DFT results

Q³ α-cristobalite SiO2(101) surface (4.9 SiOH nm⁻²), band of the O-H stretch of hydrogen-bonded OH bonded to Si (one mode per cell) at the reacting site after the step O-HfCl3* + N2H4 → O-HfCl2(NHNH2)* + HCl (earlier: HfCl4 binds at O-H and loses Cl as HCl), cell covering 1.6 square nanometres; rev-vdW-DF2 (remark: not checked against measurements; the product may have lower forms); infrared intensity (per cell, field normal to the surface): 240 km/mol
otherwise H-covered Si(001)-2×1, band of the rock of SiH3 bonded to Ge (2 modes per cell) at the reacting site after the step SiH3CH3(g) → SiH3* + CH3* (at the two atoms of one dimer (bare Ge and bare Ge)), 2.4 nm² cell; DFT-PBEsol (remark: not checked against measurements; the product may have lower forms); infrared intensity (per cell, field normal to the surface): 0.6 km/mol
AlN(10-10) with all Al on-top sites singly occupied by NH2 and all N on-top sites by H, band of the antisymmetric N-H stretch of weakly hydrogen-bonded NH2 bonded to Al (6 modes per cell), cell covering 0.9 square nanometres; r2SCAN+rVV10 (remark: not checked against measurements); infrared intensity (per cell, field normal to the surface): 1.8 km/mol
OH-terminated monoclinic HfO2(001) (7.6 bridging OH nm⁻²), band of the O-H stretch of weakly hydrogen-bonded OH bonded to two Hf (2 modes per cell) at the reacting site after the step O-H* + HfCl4 → O-HfCl3* + HCl, cell covering 1.1 square nanometres; r2SCAN+rVV10 (remark: not checked against measurements; the product may have lower forms); infrared intensity (per cell, field normal to the surface): 65 km/mol